{"compound": "C5Ge2Si5", "space_group": "Pmm2, No. 25", "method": "PET-MAD-S 1.6 (machine-learned potential)", "E_form [eV atom⁻¹]": 0.37}
{"compound": "manganese nickel gallium nitride (Mn2NiGaN)", "space_group": "P4/mmm, No. 123", "method": "BLYP", "D(E) averaged from about 0.2 eV below to about 0.2 eV above E_F [states/eV per atom]": 0.658, "degree of spin polarisation around E_F [%]": -0.06, "maximum site-projected spin moment [Bohr magnetons]": 2.048}
{"compound": "intermetallic Au3Cu3Bi2", "space_group": "Amm2, No. 38", "method": "DFT (LDA)", "atomic volume [Å³ per atom]": 17.8}
{"compound": "Sn2SiGeO8", "space_group": "Immm, No. 71", "system": "+1% (001) biaxial strain", "method": "DFT-PBE", "remark": "without LO-TO splitting", "top zone-centre optical mode [cm⁻¹]": 756}